Formula  System  Theory  Remark  Ionisation energy (polarization's positive face) [eV]  Ionisation energy (polarization's negative face) [eV]  Electron affinity (polarization's positive face) [eV]  Electron affinity (polarization's negative face) [eV]  Calculated band gap (counting any surface states) [eV]
freestanding (001)-oriented ZrO2 thin film 2 cation layers thick, cut from the ferroelectric orthorhombic Pca2_1 phase  polar c axis, 1×2 supercell, 1 O²⁻ added to the positive surface and as many removed from the negative surface per 53 Å² cell, surfaces labeled by the as-cut polarization  one-shot HSE06 on r2SCAN+rVV10 orbitals and geometries  not checked against measurements; the film left that phase as it relaxed, and what it became depends on the search; the k-mesh can miss a band edge  8.16  7.88  2.81  2.53  5.3